First-principles data

a free-standing (110) slab of polar orthorhombic (Pca21) HfO2 with 8 cation layers (polar axis c, with 1 × (O replaced by 2 Cl) on each face per 36 Å² cell) was studied in r²SCAN+rVV10 (remark: not checked against measurements), where its E_surf (mean of both faces, relative to the crystal and free HCl and H2O at 0 K) equals 0.8 J/m², its E_rel w.r.t. bulk monoclinic P21/c, HCl(g) and H2O(g) at 0 K equals 279.2 meV per cation, its total energy of the corresponding bulk phase relative to the bulk m-phase (P21/c) equals 44.8 meV per cation, its ΔE per O → 2 Cl exchange vs. the bare slab (HCl in, H2O out, negative if favorable) equals -2.847 eV, its unsigned vacuum potential jump ΔV_vac between opposite faces equals 0.00 eV and its ΔIP vs. bare film (bulk VBM reference, mean of both surfaces) equals 2.65 eV.